Ca2SbBr (Fm-3m)
functional: r²SCAN
net spin moment: 0.0 μB per atom

Lu5Pt2Sb (I4/mcm)
functional: r²SCAN
net spin moment: 0.0 μB per atom

nickel zinc germanide Ni2ZnGe (P21, #4)
functional: PBE
net spin moment: 0.0 μB per atom

CsCuO (Cmcm)
functional: r2SCAN+rVV10
net spin moment: 0.0 μB per atom

cesium platinum boride CsPt2B2 (I4/mmm, #139)
functional: r2SCAN+rVV10
net spin moment: 0.0 μB per atom

terbium rhodium germanide Tb2Rh3Ge5 (Ibam, #72)
functional: r²SCAN
remark: 4f moments left out; the magnetic order is undecided
net spin moment: 0.0 μB per atom

LaIr3Al2 intermetallic (P6/mmm, #191)
functional: r²SCAN
net spin moment: 0.0 μB per atom

lanthanum gallium aluminum oxide La2GaAlO6 (R-3, #148)
functional: r²SCAN
net spin moment: 0.0 μB per atom

Y3S2F5 (R-3m, #166)
functional: r²SCAN
net spin moment: 0.0 μB per atom

rubidium sodium silver hydride RbNaAg2H4 (I-4, #82)
functional: r²SCAN
net spin moment: 0.0 μB per atom

Ba2Rh3In intermetallic (Cm, #8)
functional: r²SCAN
net spin moment: 0.0 μB per atom

rubidium hafnium oxide Rb2HfO3 (Pnma, #62)
functional: HSE06
net spin moment: 0.0 μB per atom

Al4CON2 (I-4, #82)
functional: HSE06
net spin moment: 0.0 μB per atom

Bi2Si3As2O12 (I213, #199)
functional: r²SCAN
net spin moment: 0.0 μB per atom

Au3I2Br (Cmme, #67)
functional: r2SCAN+rVV10
net spin moment: 0.0 μB per atom

NaGa4 intermetallic (I4/mmm, #139)
functional: r²SCAN
net spin moment: 0.0 μB per atom

MgZr intermetallic (P-3m1, #164)
functional: r²SCAN
net spin moment: 0.0 μB per atom

thallium indium chloride Tl3InCl4 (Im-3m, #229)
functional: r2SCAN+rVV10
net spin moment: 0.0 μB per atom

Li6CaB8O16 (P2, #3)
functional: r²SCAN
net spin moment: 0.0 μB per atom

CsAsO2 (Pbcm)
functional: r2SCAN+rVV10
net spin moment: 0.0 μB per atom

CoP2 (Pnnm)
functional: r²SCAN
net spin moment: 0.0 μB per atom

CsY2Ga6 intermetallic (P6/mmm, #191)
functional: PBE
net spin moment: 0.0 μB per atom

chalcopyrite CuGaTe2
functional: r2SCAN+rVV10
net spin moment: 0.0 μB per atom

chalcopyrite ZnSiP2
functional: r2SCAN+rVV10
net spin moment: 0.0 μB per atom